First-principles data

Compound & Space group & System & Theory & Remark & Result & measured \\
\hline
YGe2Si & Cmcm & (061) surface & r2SCAN+rVV10 & perhaps lowered by a distortion & surface energy 1.1 J/m2 & - \\
Cd$_2$RbCsBr$_6$ & R32, no. 155 & temperature: 600, bands: hse06, doping: 21 & r2SCAN's bands fitted to HSE06's (with spin-orbit coupling) & - & band gap of the bands used, in HSE06 with spin-orbit coupling, negative for an overlap 2.17 eV & - \\
Zn$_3$Mg$_2$O$_8$H$_8$Br$_6$ & P-1, no. 2 & - & r2SCAN+rVV10 with independent particles and HSE06's gap, where absorption reaches 1 per μm & by direct transitions alone, 0.08 eV above the indirect gap & photon energy at which absorption reaches 1 per μm 2.41 eV & - \\
CuNb$_3$(110) surface & P4/nmm, no. 129 & - & DFT-r2SCAN & - & work function 4.5 eV & - \\
Os7Ga12Al12 & Pm-3 & - & DFT-r2SCAN & - & volume 15 Å³/atom & - \\
cubic perovskite BaSiO$_3$(211) surface & - & - & DFT-r2SCAN & perhaps lowered by a distortion & surface energy 0.5 J/m2 & - \\
ScY$_2$C$_2$(0001) surface & P-3m1, no. 164 & - & r2SCAN+D4 & - & work function 3.7 eV & - \\
B2 LuIr & Pm-3m & - & DFT-r2SCAN & - & energy of formation -1.0 eV/atom & formation enthalpy = -171 kJ/mol (298 K, high temperature calorimetry) \\
SnMgAsP & I2$_1$2$_1$2$_1$, no. 24 & - & r2SCANh & - & computed band gap 1.9 eV & - \\
Y3AlO & Pm-3m & - & DFT-r2SCAN & - & energy of formation -1.5 eV/atom & - \\
GaInPtCa$_2$As$_3$(11-22) surface & P-6m2, no. 187 & - & r2SCAN+rVV10 & - & surface energy 1.0 J/m2 & - \\
orthorhombic InS & Pnnm & - & DD-RSH-CAM with spin-orbit coupling & - & computed band gap 2.0 eV & band gap = 2.07 eV (β, orthorhombic, indirect) \\